First-principles data

Compound; Space group; Method; Remark; ΔH_f [eV per atom]
tantalum molybdenum tungsten boride (Ta3Mo2WB6); C2, No. 5; MS0; -; -0.6
LaFe2Al intermetallic; R-3m, No. 166; mBEEF; -; -0.1
Zr3SeS2H3Cl3; Cm, No. 8; DFT-r2SCAN; doubtful: it includes the strain energy of another functional's geometry; -1.5
ZrWTi2; Fm-3m; DFT-HSE06; doubtful: it includes the strain energy of another functional's geometry; 0.2
Cs4BiSb3N4; Cm, No. 8; TM; doubtful: it includes the strain energy of another functional's geometry; -0.3
ScLaAl2Si2; P-3m1; DFT-r2SCAN; -; -0.6
VPd2Au intermetallic; Fmmm, No. 69; DFT-PBEsol; -; -0.2
Sn6S5Se; C2/m, No. 12; SevenNet-l3i5 (machine-learned potential); -; -0.4
HfSiCSn; P3m1, No. 156; SCAN+rVV10; -; 0.6
HfZr5C3N3; P3m1, No. 156; DFT (LDA); doubtful: it includes the strain energy of another functional's geometry; -1.4
cesium gold chloride (Cs2AuCl); R-3m, No. 166; DFT-PBEsol; -; -1.1
tantalum carbide (TaC2); P6/mmm, No. 191; PET-MAD-S 1.6 (machine-learned potential); doubtful: it relaxed to a cell whose proportions differ from the given one's by over 8%; 1.3
niobium aluminum nitride (Nb2AlN); R-3m, No. 166; BLYP; -; -0.6
BeAgAuSiS4; I-4, No. 82; r²SCAN+SOC; -; -0.6
Sc2TeS; P63/mmc; DFT-PBEsol; -; -1.7
YZr3 intermetallic; Pmm2, No. 25; MACE-MPA-0 (machine-learned potential); -; 0.1
Ga2AlN2As; P3m1, No. 156; RPA@r²SCAN; -; -0.4
ordered Na0.5Li1.5BeTe2; Cm, No. 8; PET-MAD-S 1.6 (machine-learned potential); -; -0.8
rubidium rhodium telluride (RbRhTe2); P-3m1, No. 164; DFT-PBEsol; -; -0.6
ordered RhIn0.2Al0.8; P4/mmm, No. 123; optB86b-vdW; doubtful: it includes the strain energy of another functional's geometry; -0.9
Ba4TeO3; Pm-3m; OFR2; -; -1.9
IrRe3; Pm-3m; DFT-PBEsol; -; -0.1
La2TeSeS; P2/m, No. 10; PET-OMat-S+D3(BJ) (machine-learned potential); -; -1.8
Ga5AlSb5As; P3m1, No. 156; PET-MAD-S 1.6 (machine-learned potential); -; -0.3
ScCoZn intermetallic; Imma, No. 74; DFT-r2SCAN; -; -0.3
scandium titanium tantalum oxide (ScTi2TaO8); I-4m2, No. 119; DFT-PBEsol; -; -3.0
lanthanum yttrium oxide (La4Y2O9); P-3m1, No. 164; r²SCAN+D3(BJ)-ATM; -; -3.7
SrLaIr intermetallic; P3m1, No. 156; TPSS; -; -0.3
strontium iridium platinum nitride (Sr2IrPtN2); Pmmm, No. 47; DFT-HSE06; doubtful: it includes the strain energy of another functional's geometry; -0.6
MgMoN2; P63/mmc; DFT-HSE06; -; -0.9
Zn3Ga2 intermetallic; P-3m1, No. 164; PET-OMat-S (machine-learned potential); -; 0.1
HfZr2VN4; Pmmm; SevenNet-l3i5 (machine-learned potential); -; -1.5